Computed values

r²SCAN shifted to the HSE06 gap predicts that CoCr₂Se₄ (space group C2/m, no. 12) has a refractive index at 589 nm (along b) of 3.79, a refractive index at 589 nm (at 30° from a) of 4.12 and a refractive index at 589 nm (at 58° from c) of 4.17.
r²SCAN+rVV10 shifted to the HSE06 gap predicts that Rb2LiYSb2 (space group Ibam) has a refractive index at 589 nm (along a) of 3.11, a refractive index at 589 nm (along b) of 2.87 and a refractive index at 589 nm (along c) of 3.75.
r²SCAN shifted to the HSE06 gap gives ScAlN2 (space group Pmc21) a refractive index at 589 nm (along a) of 2.32, a refractive index at 589 nm (along b) of 2.29 and a refractive index at 589 nm (along c) of 2.33.
r²SCAN+rVV10 shifted to the HSE06 gap gives C10H8N4O3S (space group P21) a refractive index at 589 nm (along b) of 1.79, a refractive index at 589 nm (at 47° from a) of 1.80 and a refractive index at 589 nm (at 32° from c) of 1.97.